Simulation summary

HSE06 on r²SCAN+rVV10 geometries gives La on the Zr sublattice paired with a missing O atom at the 180° ferroelectric domain wall on (100) in polar orthorhombic (Pca2₁) ZrO$_2$ (with the tetragonal pattern reversed and the polar layers in register, charge +1, defect at (0, 0, 0) and (-0.25, -0.25, 0.25) of the non-polar parent's cell, 3-fold O site, one defect per 51 Å² of wall, wall moving with oxygen crossing the cation plane) (remark: not checked against measurements) a barrier to domain-wall motion in the defect-free reference, same wall area of 0.079 eV.
DD-r²SCAN predicts that an iron–fluorine defect pair (Fe$_\text{Ga}$–F$_\text{O}$) in monoclinic gallium oxide (in its lowest form at each charge) (remark: not checked against measurements) has a relaxation volume of the defect with charge 0 of 5.5 Å^3.
r²SCAN+rVV10 predicts that the band of the antisymmetric N-H stretch of NH2 bonded to two Mo (one mode per cell) at the reacting site after the step NH3 → NH2* + H* (NH3 dissociates at a bond to H) on Mo(110) with no preadsorbed species (1.1 nm² cell) (remark: not checked against measurements; the product may have lower forms) has an IR band intensity per simulation cell (electric field along the surface normal) of 0.1 km/mol.
HISS predicts that the N-decorated V_O near the interface between amorphous HfO$_2$ and monolayer WS$_2$ (1.1 Å into the amorphous HfO2 from interface 1) (remark: one site in one model; the defect moves or rebonds away from this site; a lower structure may be missing; not checked against measurements) has an energy required to remove the N atom to a free neutral atom at fixed defect charge +2 of 1.18 eV, a N binding energy vs. the free atom, positive when bound, E$_F$ at the 1L-WS$_2$ VBM of 1.59 eV, an energy to remove the bound N as a free atom, with E$_F$ at mid-gap in monolayer WS$_2$ of 1.90 eV and a binding energy relative to a free N atom, positive if bound, Fermi level at the conduction-band bottom of 1L WS$_2$ of 3.66 eV.
optB88-vdW//rev-vdW-DF2 gives atomic H adsorbed on Si-terminated NiSi2(111) precovered with 9.5 Cl per nm² (1.15 nm² cell) (remark: the same calculation in rev-vdW-DF2 missed its lab check on clean surfaces; the surface itself rearranges) an E$_f$ [reference species: H$_2$(g)] of -0.11 eV and an adsorption energy difference from the bare surface (positive if weaker) of 0.19 eV.
HSE06 on r²SCAN+rVV10 geometries gives Hf$_{0.5}$Zr$_{0.5}$O$_2$:Sr (Pca2₁, 3.12% cation-site substitution, 1.56% of O sites vacant for charge balance) ((111) film at -1% biaxial strain, one quasi-random Zr16Hf15SrO63 cell, lowest unconstrained path found for polarization reversal in 32 formula units) a calculated energy band gap (at the transition state) of 5.24 eV.
r²SCAN molecular dynamics gives one impact of a neutral 25 eV Ar atom on reconstructed OH-terminated a-SiO$_2$ surface (incident along the normal, on a line that passes 1.06 Å from O 2.2 Å below the top and 1.50 Å from Si 2.4 Å below the top, slab at 0 K, depths below the host's highest atom, negative above it) (remark: the total energy wasn't well conserved; one trajectory, not a mean; a learned potential made the glass) a PE gain (t = 1.2 fs) of -0.03 eV, a PE gain (t = 7.1 fs) of 0.09 eV, a PE gain (t = 13 fs) of 1.09 eV, a PE gain (t = 19 fs) of 5.12 eV, a PE gain (t = 22.9 fs) of 7.62 eV and a PE gain (t = 27.1 fs) of 7.79 eV.
ωB97M-V//r²SCAN+rVV10 gives BMe3 adsorbed on bare monoclinic HfO2(-111) (coverage 0.76 per nm², intact) (remark: not checked against measurements) an adsorption energy, negative when adsorption is favourable of -1.42 eV.
r²SCAN predicts that an α-In2Se3-type monolayer of Al2SeTe2 (Te-Al-Se-Al-Te from the bottom) (in a form with both metals fourfold, on its own relaxed lattice) (remark: not checked against measurements) has an energy measured from that of the polar configuration of 49.15 meV per 5-atom cell.
r²SCAN+rVV10 gives NH$_2$ on the clean rutile GeO$_2$(110) surface (coverage 0.93 per nm², intact) an adsorbate charge state from Bader charge analysis (net charge, electron gain negative) of 0.12 e, a vacuum level shift ΔE$_{vac}$ due to adsorption of -0.92 eV and an adsorbate spin magnetic moment from Hirshfeld partitioning (absolute value) of 0.90 μ_B.
harmonic transition-state theory on r²SCAN+rVV10//rev-vdW-DF2 predicts that the reaction Cu(hfac)(vtms)* → Cu(CF3C(O)CC(CF3)O)(vtms)* + H* on Al-terminated θ-CuAl2(001) precovered with 21.9 Cu per nm² (1.83 nm² cell, hfac: hexafluoroacetylacetonate, vtms: vinyltrimethylsilane, SiC5H12) (remark: the same calculation in rev-vdW-DF2 missed its lab check on clean surfaces' barriers; the surface itself rearranges; counts from the reactant's rearranged layer; the top may be too high, as its layer is in a higher form than the reactant's; the layer is metastable; may be too fast, as any rise to the separated fragments isn't counted) has a log10 of the reaction probability per incident gas molecule at 300 °C of 0.0.
LC-ωPBE-D3(BJ)/SMD//B3LYP-D4 gives the reaction in which H$_2$O$_2$ in water oxidizes the germanium–tellurium bond of the GeTe model cluster GeH$_2$(OH)-TeGeH$_3$ (3 further explicit waters, etchant at 1 mol/L, a second alternative to the lowest path found, multistep oxidation) (remark: this method missed its lab check) a free energy of activation ΔG$_{act}$ (25 °C, max. rise from reactants or any prior minimum) of 144.7 kJ/mol.